DFT results

| Compound | Symmetry | System | lab value | Theory | Remark | Result |
|---|---|---|---|---|---|---|
| hydroxylated m-HfO2(-111) slab with 2.3 singly coordinated and 2.3 bridge-bonded OH groups per nm² of surface | - | O atom (bonded to H and C; donating an H bond to O) of intact adsorbed HCOOH, coverage 0.76 per nm² | - | PBEsol ΔSCF on r²SCAN+rVV10 geometries | not checked against measurements; at best metastable, as a reacted form is lower | core-level O 1s binding-energy shift (relative to O bonded to H and C in gaseous HCOOH) -1.86 eV |
| amorphous indium gallium zinc oxide with an atomic ratio of In:Ga:Zn = 2:2:1 | - | O atom (bonded to 2 In and 1 Ga; 3.74 Å from the defect) at interstitial H (charge -1; as H on metal; nearest metals In at 1.9 Å, In at 1.9 Å, Zn at 3.0 Å, Ga at 3.3 Å and In at 3.4 Å) | - | HSE06 on r²SCAN geometries | such values missed their lab check; a learned potential made the glass; usually not the lowest form at this charge | quadrupole coupling C_Q of ¹⁷O 4.16 MHz |
| tetragonal Mo2N | I41/amd | cobalt diffusion by exchange with a vacancy, on Mo's site, paired with a vacancy of Mo | - | PBEsol on r²SCAN geometries | not checked against measurements; the host's order may not be its lowest; the perfect host can distort, which makes this less sure; may not be converged with the cell's size | solute-vacancy binding energy (positive if they attract) -0.01 eV |
| Si(110) with a monolayer of H (one on each outermost Si atom) | - | etch step (*Si)SiF3 + H2O(g) → *SiH + SiF3(OH)(g) (H2O breaking the last Si-Si back bond; once the site has reacted with 2 HF), 1.25 nm² cell | - | HSE06-D3(BJ)//r²SCAN+rVV10 with a ωB97M-V cluster correction | not checked against measurements | adsorption energy before reaction (negative if bound) -0.15 eV |
| P42/nmc-phase Hf0.5Zr0.5O2 whose cation sites are 3.12% Mn and whose O sites are 1.56% vacant, the vacancies compensating the dopant | - | stress-free, one quasi-random Zr16Hf15MnO63 cell | - | r²SCAN+rVV10 | this method missed its lab check | energy relative to the polar Pca21 phase 39.6 meV per formula unit |
| ion-pair production in the gas phase (e + La(SiH3)Cl2 → LaCl2⁺ + SiH3⁻ + e) | - | - | - | B2GP-PLYP-D3(BJ)//ωB97X-D3(BJ) | not checked against measurements | thermochemical threshold energy at 0 K 7.02 eV |
| BN | F-43m | - | thermal conductivity 6 W/(cm K) (cubic, 300 K) | PBEsol (partly with r²SCAN force constants) + Boltzmann transport (3- and 4-phonon and isotope scattering) | only informally compared with measurements | lattice thermal conductivity at 200 K 1720 W/(m K); lattice thermal conductivity at 300 K 869 W/(m K); lattice thermal conductivity at 400 K 639 W/(m K); lattice thermal conductivity at 600 K 443 W/(m K) |
| bare NiAl (110) substrate | - | surface Ni atom (bonded to H, 6 Al and 4 Ni, and to Si of the adsorbate; 0.1 Å above the adsorbate-free surface's top heavy atom; one of 2 alike) beside intact adsorbed SiH3Cl, coverage 1.08 per nm² | - | RPBE ΔSCF on r²SCAN+rVV10 geometries | its lab check passed, but had no case like this; partly dissociated, with a bond stretched by over 18%; at best metastable, as a reacted form is lower | core-level Ni 2p3/2 binding energy (from the Fermi level, calibrated to one measured line) 853.37 eV; core-level Ni 2p3/2 binding-energy shift (relative to the substrate's own line) 0.49 eV |
| Si(CH3)3(OH) adsorbed on the Ru(0001) surface | - | - | - | rev-vdW-DF2 | this method missed its lab check | adsorption energy (negative if bound) -0.90 eV; formation energy (against CH4(g), SiH4(g), H2O(g) and H2(g)) -1.05 eV |
| 4H-SiC | - | vacancy–fluorine complex (V_Si–F_C), 4H polytype, charge +1, spin 1, on the hexagonal site of Si and the quasi-cubic site of C, about Cs symmetry, nucleus: C with 3 Si at 1.83 Å, with the most spin, mean of 3 alike | - | DD-PBE0 on HSE06 geometries | - | isotropic ¹³C hyperfine coupling a 63.1 MHz; axial ¹³C hyperfine coupling b (A∥ = a + 2b) 22.6 MHz; net spin on the atom (in its Voronoi cell) 0.520 electrons |
| reaction 2 Co(acac)3(g) + 9 Al(CH3)3(g) → Co2Al9(s) + 1/2 CH3CHCH2(g) + 27/2 C2H4(g) + 12 CO(g) + 33/2 CH4(g) | - | acac: acetylacetonate | - | ωB97M(2) with measured sublimation enthalpies and rev-vdW-DF2's formation energy of the solid | the same calculation in ωB97M-V missed its lab check | reaction enthalpy at 298 K 8.81 eV |
| bare Mo(110) | - | surface Mo atom (bonded to H and 10 Mo, and to S of the adsorbate; 0.1 Å above the adsorbate-free surface's top heavy atom) beside reacted PhSH (split into C6H5S (on Mo) and H (on Mo)), coverage 0.89 per nm² | - | r²SCAN on r²SCAN+rVV10 geometries | other products may be lower | Bader charge of Mo (ground state) 0.27 e; Bader charge of Mo (with the core hole, counting its charge) -0.17 e |
| Cu(dmap) adsorbed on Al-terminated θ-CuAl2(001) | - | dmap: 1-dimethylamino-2-propoxide | - | rev-vdW-DF2 | this method missed its lab check | formation energy (against Cu(s), CH4(g), H2O(g), NH3(g) and H2(g)) 2.63 eV |
| amorphous Ga-Zn-O with Ga:Zn = 1:2 | - | O atom (bonded to 2 Ga and 1 Zn at 1.82 to 1.92 Å), defect-free, quenched sample 2 | - | LAK on r²SCAN geometries | such values missed their lab check; a learned potential made the glass | quadrupole coupling C_Q of ¹⁷O 4.94 MHz |
| Ti5Si3 | P63/mcm | (10-11) surface, outer planes as cut: TiSi/Ti/Si/Ti2 at depths of 0.0/0.3/0.4/1.0 Å | - | rev-vdW-DF2 | not checked against measurements | surface energy (at mid-range chemical potentials) 2.52 J/m²; surface energy (Si-poor limit) 2.55 J/m²; surface energy (Si-rich limit) 2.50 J/m² |
| beta-Si3N4 | - | cadmium substituting for silicon (Cd_Si), net spin 1 μB at charge -1 and 0 μB at charge -2 | - | HISS | - | mass-weighted displacement ΔQ between the charge states (-1/-2) 1.41 amu^½ Å; largest displacement of an atom between the charge states (-1/-2) 0.10 Å |
| an adlayer of Cp on Ir(111) | - | 1.61 nm² cell | - | rev-vdW-DF2 | not checked against measurements | mean formation energy per adsorbate (0.6 per nm², against CH4(g) and H2(g)) 3.61 eV; mean formation energy per adsorbate (1.2 per nm², against CH4(g) and H2(g)) 3.71 eV; mean formation energy per adsorbate (1.9 per nm², against CH4(g) and H2(g)) 3.81 eV; mean formation energy per adsorbate (2.5 per nm², against CH4(g) and H2(g)) 3.88 eV; mean formation energy per adsorbate (3.1 per nm², against CH4(g) and H2(g)) 4.29 eV; mean formation energy per adsorbate (3.7 per nm², against CH4(g) and H2(g)) 4.75 eV |
| two-atom system of uncharged Ti and Cd in free space | - | lowest electronic state found, positive if the Cd end is positive | - | scalar-relativistic r²SCAN | the basis may hold a barely bound electron too tightly | dipole moment (0.25 Å apart) 0.84 D |
| gas-phase dissociative ionization e⁻ + MgCl(NHMe) → MgCl + NHMe⁺ (rearranged) + 2 e⁻ | - | - | - | PBE0-D3(BJ)//ωB97X-D3(BJ) | not checked against measurements | thermochemical threshold energy at 0 K 9.00 eV |
| gas-phase dissociative ionization e⁻ + Mg(NH2)(OiPr) → Mg(NH2) + OiPr⁺ (rearranged) + 2 e⁻ | - | - | - | PBE0-D3(BJ)//ωB97X-D3(BJ) | not checked against measurements | thermochemical threshold energy at 0 K 9.54 eV |
| the gas-phase dissociative electron attachment e⁻ + CoS2 → CoS + S⁻ | - | - | - | ωB97M-V//ωB97X-D3(BJ) | not checked against measurements; a ground state's spin is unsure | thermochemical threshold energy at 0 K 0.44 eV |
| amorphous indium gallium zinc oxide with an atomic ratio of In:Ga:Zn = 3:1:2 | - | Ga atom (bonded to 4 O; 3.70 Å from the defect) at an O vacancy holding one H (charge -1; as H on metal; the missing O was bonded to 2 In, 1 Ga and 1 Zn; nearest metals Ga at 1.9 Å, Zn at 1.9 Å, In at 2.1 Å, In at 2.3 Å and In at 3.7 Å) | - | DFT (r2SCAN) | such values missed their lab check; a learned potential made the glass; metals trap two of the electrons, and in HSE06 such forms are almost never as stable as charge +1 | quadrupole coupling C_Q of ⁷¹Ga 23.2 MHz; field-gradient asymmetry η 0.23 |
| reaction of AlCl3 with SiH4 to form Al(SiH3)Cl2 and HCl in the gas phase | - | - | - | PBE0-D3(BJ)//ωB97X-D3(BJ) | not checked against measurements | activation enthalpy at 298 K (from separated reactants, singlet path) 130.9 kJ/mol |
| reaction Ta(N(CH3)2)5(g) + Si2H6(g) → TaSi2(s) + 5 CH3NCH2(g) + 11/2 H2(g) | - | - | - | ωB97M-V with measured sublimation enthalpies and rev-vdW-DF2's formation energy of the solid | this method missed its lab check | reaction enthalpy at 298 K 4.19 eV |